[Fe(C10H12N2O8)(H2O)]- in aqueous media, pentagonal bipyramidal, sextet, ligand bound by 2 amine N and 4 carboxyl O; ligand, in any protonation state: ethylenediaminetetraacetate; ωB97M-V/SMD//B3LYP-D4 with no outer waters (remark: a ligand is largely a radical, so the oxidation state is only formal); smallest Wiberg bond index for carboxy O atoms bound to Fe: 0.24; largest iron–carboxyl oxygen Wiberg bond order: 0.31; WBI of the Fe–N bond to the ligand's amino group: 0.22; WBI for the Fe–O_water bond: 0.16
water-solvated [Fe(C3H2O4)(H2O)4] complex, octahedral, quintet, ligand bound by 2 carboxyl O; ligand, in any protonation state: malonate; ωB97M-V/SMD//B3LYP-D4 with no outer waters; smallest Wiberg bond index for carboxy O atoms bound to Fe: 0.18; largest iron–carboxyl oxygen Wiberg bond order: 0.24; smallest Fe–O(water) Wiberg bond index (WBI): 0.14; max Wiberg BO for Fe–aqua bonds: 0.15